Computed values

* YReOs2Si2 (Cmmm, no. 65), pressurized to 1.5 GPa: PBE longest distance from Os to its first shell of neighbours 2.779 Å, change in volume -0.688 %
* OsTcO6 (P4/mmm), at 8 GPa: PBEsol (remark: doubtful) longest distance from Os to its first shell of neighbours 1.840 Å
* OsIrSe4 (P2/m, no. 10), pressurized to 2 GPa: rVV10 longest distance from Os to its first shell of neighbours 2.530 Å, change in volume -3.054 %
* marcasite-type OsP2, -1% [100] uniaxial strain: PBEsol longest distance from Os to its first shell of neighbours 2.371 Å, mean transverse strain 0.299 %